Computed values

Formula; Symmetry; System; Functional; Remark; Result
ruthenium; P63/mmc; Si_Ru + C_i defect complex, 96-site supercell, 3.37 Å apart, sharing 3 host neighbours, C beside 6 Ru; DFT-r2SCAN; "not checked against measurements; the interaction reaches far, so further shells and periodic images may matter"; binding energy Eb (positive values indicate an attractive interaction) 0.115 eV
molybdenum; Im-3m; Cu_Mo + O_i defect complex, 108-site supercell; RPBE on rescaled r2SCAN geometries; "not checked against measurements; the interaction reaches far, so further shells and periodic images may matter"; binding energy of the lowest-energy configuration found (positive = attractive) 0.873 eV
copper; Fm-3m; Mn_Cu–Ru_Cu defect pair, 108-site supercell, 3.57 Å apart, on lattice sites 3.57 Å apart, sharing 4 host neighbours; RPBE on rescaled r2SCAN geometries; the same calculation in r2SCAN missed its lab check on indium's pairs in Cu and Ag; binding energy Eb (positive values indicate an attractive interaction) 0.052 eV
rhodium; Fm-3m; C-N interstitial pair, 108-site supercell; PBEsol on rescaled r2SCAN geometries; not checked against measurements; binding energy of the lowest-energy configuration found (positive = attractive) -0.027 eV